{"formula": "Si₀.₅Ge₀.₅(100)(2×1) with one H on each dimer atom and 3.3 HF per nm² adsorbed onto it", "case": "removal of one surface atom as SiF3(g), 1.23 nm² cell", "xc": "RPBE//r2SCAN+rVV10", "remark": "not checked against measurements; a rebuilt layer, which a real surface needn't reach; an upper bound; one random arrangement of the alloy", "removal energy at the easiest site found, with any ligands taken from the surface [eV]": 2.40}
{"formula": "reaction Rh(EtCp)(cod)* + H* → Rh(cod)* + EtCpH* on Rh(111)", "case": "EtCpH: 1-ethylcyclopentadiene, cod: 1,5-cyclooctadiene", "xc": "harmonic transition-state theory on RPBE//rev-vdW-DF2", "remark": "only an estimate, as no saddle converged; further bonds break past the saddle", "log10 of the forward rate constant in s⁻¹ at 200 °C, per site at unit coverages": 4.6, "log10 of the forward rate constant in s⁻¹ at 300 °C, per site at unit coverages": 5.9, "log10 of the forward rate constant in s⁻¹ at 400 °C, per site at unit coverages": 6.9, "log10 of the reverse rate constant in s⁻¹ at 300 °C, per site at unit coverages": -0.5}